Simulation summary

Compound, Space group, Case, Method, Remark, Result
Mo3 Ta2 W1, No. 38, -, DFT-PBEsol, -, density of states within about 0.2 eV of the Fermi level 0.510 states/eV per atom
CrB-type CaSi, -, "(001) surface, 7.7 Å thick layer", DFT (r2SCAN), -, density of states within about 0.2 eV of the Fermi level 0.439 states/eV per atom
Co1 Si2, -, "(111)-oriented film, ~12 Å thick, outermost Si replaced by V", PW91, doubtful, density of states within about 0.2 eV of the Fermi level 0.452 states/eV per atom
Co2 Ru1, -, "(100)-oriented film, film thickness ca. 9 Å, Miller–Bravais indices {10-12} in the hexagonal parent, Al substitution at the outermost Co positions", DFT-PBEsol, -, density of states within about 0.2 eV of the Fermi level 1.241 states/eV per atom; spin polarisation near the Fermi level -5.42 %; largest spin moment on one atom 1.291 μB
Cu1 O2 Sn1, No. 99, "2D slab, 1L", DFT (LDA), doubtful, density of states within about 0.2 eV of the Fermi level 0.244 states/eV per atom
Si2CGe, R3m, "(11-20) surface, 8.8 Å film", PW91, -, density of states within about 0.2 eV of the Fermi level 0.265 states/eV per atom
As1 In3 P2, No. 139, "(100) surface, 3.9 Å thick layer", DFT-PBEsol, doubtful, density of states within about 0.2 eV of the Fermi level 0.344 states/eV per atom
Al3 Ir1, No. 194, "(11-20) surface, 4.3 Å thick layer", DFT (LDA), -, density of states within about 0.2 eV of the Fermi level 0.371 states/eV per atom